{"compound": "the gas-phase dissociative electron attachment e⁻ + AlH2(OSiMe3) → AlH2 + OSiMe3⁻", "method": "PBE0-D3(BJ)//ωB97X-D3(BJ)", "remark": "not checked against measurements", "thermochemical threshold at 0 K [eV]": 2.77}